DFT results

1. tetragonal Al1 Ga2 In2 Sb5 (space group I$\bar{4}$m2, no. 119): DFT (r2SCAN) volume 31 Å³ per atom
2. tetragonal B2 W2 Zr1 (space group I4/mmm, no. 139): SevenNet-0 (machine-learned potential) volume 14 Å³ per atom
3. monoclinic Ag4 As3 Ba2 Ca2 P1 (space group Cm, no. 8): DFT-PBEsol volume 24 Å³ per atom
4. triclinic Ba2 Hf1 O10 Si2 Zr1 (space group P$\bar{1}$, no. 2): hybrid DFT (HSE06) volume 14 Å³ per atom
5. Y2ZnGa (space group Immm): hybrid DFT (HSE06) volume 23 Å³ per atom
6. rhombohedral AlTe (aluminium monotelluride) (space group R$\bar{3}$m, no. 166), +0.75% isotropic strain within the (0001) plane: PET-OMat-S+D3(BJ) (machine-learned potential) volume 31 Å³ per atom
7. monoclinic P1 Zn2 (space group C2/m, no. 12): DFT-PBEsol volume 15 Å³ per atom
8. trigonal Na1 Rh1 S2 (space group P$\bar{3}$m1, no. 164): vdW-DF-cx volume 18 Å³ per atom